At the r2SCAN + SOC level, n-type conduction in BiAuK₂ (#63) (remark: The undoped crystal's own electrons and holes change the coefficient by 10 μV/K or more up to 10¹⁸ per cm³ at 900 K, and the second set's often at heavier doping and lower temperature too. Those values hang on the gap, and on giving electrons and holes the same relaxation time. r2SCAN usually makes a gap too narrow. HSE06 gives these bands a gap of 1.28 eV) shows a Seebeck coefficient (1e+18 cm⁻³ doping, 900 K) of -573 uV/K, a Seebeck coefficient (1e+19 cm⁻³ doping, 900 K) of -407 uV/K, a Seebeck coefficient (1e+20 cm⁻³ doping, 900 K) of -230 uV/K and a Seebeck coefficient (1e+21 cm⁻³ doping, 900 K) of -116 uV/K. At the r2SCAN + SOC level, n-type conduction in β-GaSe shows a Seebeck coefficient (1e+18 cm⁻³ doping, 900 K) of -688 uV/K, a Seebeck coefficient (1e+19 cm⁻³ doping, 900 K) of -490 uV/K, a Seebeck coefficient (1e+20 cm⁻³ doping, 900 K) of -298 uV/K and a Seebeck coefficient (1e+21 cm⁻³ doping, 900 K) of -128 uV/K. At the HSE06 level, n-type conduction in TbTlTe₂ (#166) shows a Seebeck coefficient (1e+18 cm⁻³ doping, 900 K) of -605 uV/K, a Seebeck coefficient (1e+19 cm⁻³ doping, 900 K) of -516 uV/K, a Seebeck coefficient (1e+20 cm⁻³ doping, 900 K) of -320 uV/K and a Seebeck coefficient (1e+21 cm⁻³ doping, 900 K) of -129 uV/K. At the r2SCAN + SOC level, n-type conduction in PtLa₂BaO₅ (#127) shows a Seebeck coefficient (1e+18 cm⁻³ doping, 900 K) of -672 uV/K, a Seebeck coefficient (1e+19 cm⁻³ doping, 900 K) of -474 uV/K, a Seebeck coefficient (1e+20 cm⁻³ doping, 900 K) of -280 uV/K and a Seebeck coefficient (1e+21 cm⁻³ doping, 900 K) of -115 uV/K. At the r2SCAN + SOC level, n-type conduction in Cu₂Ba₃K₂Sb₂S₁₀ (#12) shows a Seebeck coefficient (1e+18 cm⁻³ doping, 900 K) of -712 uV/K, a Seebeck coefficient (1e+19 cm⁻³ doping, 900 K) of -517 uV/K, a Seebeck coefficient (1e+20 cm⁻³ doping, 900 K) of -320 uV/K and a Seebeck coefficient (1e+21 cm⁻³ doping, 900 K) of -130 uV/K. At the r2SCAN + SOC level, n-type conduction in BiNa₃O₃ (#217) (remark: The electrons are so heavy that they may hop rather than move in bands, which the calculation assumes) shows a Seebeck coefficient (1e+18 cm⁻³ doping, 900 K) of -774 uV/K, a Seebeck coefficient (1e+19 cm⁻³ doping, 900 K) of -576 uV/K, a Seebeck coefficient (1e+20 cm⁻³ doping, 900 K) of -377 uV/K and a Seebeck coefficient (1e+21 cm⁻³ doping, 900 K) of -175 uV/K. At the r2SCAN + SOC level, n-type conduction in BiAs₂S₄ (#1) (remark: The undoped crystal's own electrons and holes change the coefficient by 10 μV/K or more up to 10¹⁸ per cm³ at 900 K, and the second set's often at heavier doping and lower temperature too. Those values hang on the gap, and on giving electrons and holes the same relaxation time. r2SCAN usually makes a gap too narrow. HSE06 gives these bands a gap of 1.36 eV) shows a Seebeck coefficient (1e+18 cm⁻³ doping, 900 K) of -495 uV/K, a Seebeck coefficient (1e+19 cm⁻³ doping, 900 K) of -480 uV/K, a Seebeck coefficient (1e+20 cm⁻³ doping, 900 K) of -287 uV/K and a Seebeck coefficient (1e+21 cm⁻³ doping, 900 K) of -105 uV/K. At the r2SCAN + SOC level, n-type conduction in HgNO₄H (#14) shows a Seebeck coefficient (1e+18 cm⁻³ doping, 900 K) of -590 uV/K, a Seebeck coefficient (1e+19 cm⁻³ doping, 900 K) of -392 uV/K, a Seebeck coefficient (1e+20 cm⁻³ doping, 900 K) of -204 uV/K and a Seebeck coefficient (1e+21 cm⁻³ doping, 900 K) of -61 uV/K.